Calculated properties

According to GGA-PBEsol, Hg2SSe (P3m1) (remark: doubtful) has an isotropic shear modulus μ (Hill approximation) of 14.04 GPa, a Young's modulus (Voigt–Reuss–Hill average) of 38.81 GPa, a c11 of 74.03 GPa, a c12 of 48.91 GPa, a c13 of 39.60 GPa and a c33 of 87.93 GPa.
At the PBE+D3(BJ) level, hexagonal NbWS4 (P-6m2) shows a lattice constant a of 3.223 Å, a unit-cell edge length c of 11.98 Å, a mass per unit volume of 6.237 g cm⁻³, a mean nearest-neighbour distance of 2.435 Å, a shortest W–neighbor distance in the first coordination shell of 2.421 Å and a longest W bond length in the first coordination shell of 2.421 Å.
At the r²SCAN+D3(BJ) level, trigonal In4Ga4S3Se5 (P3m1) (sheared by +2.25% between the [1-100] and [0001] axes) shows an electron band mass of 0.16 mₑ.
At the revPBE+D3(BJ) level, tetragonal RbKO (P4/nmm) (remark: doubtful) shows an orientationally averaged effective hole mass (harmonic average) of 3.817 mₑ.